At the HSE level, an O vacancy near the interface of amorphous HfO2 on amorphous In2O3 (1.3 Å into the amorphous In2O3 from interface 1, at a site bonded to 1 Hf + 3 In) (remark: one site in one model; shallow levels aren't counted; a nearby site is lower; a lower state of another sort isn't counted; a lower structure may be missing) shows a charge state stable throughout the band gap of amorphous In₂O₃ of 2 e.